r²SCAN predicts that SrBi2O6 in P63/mcm has a position of the strongest infrared absorption band of 451 cm^-1, an integrated intensity of the strongest infrared absorption band of 2735 km/mol, a combined IR intensity of all vibrational modes of 5213 km/mol and a highest polar longitudinal optical phonon frequency of 586 cm^-1.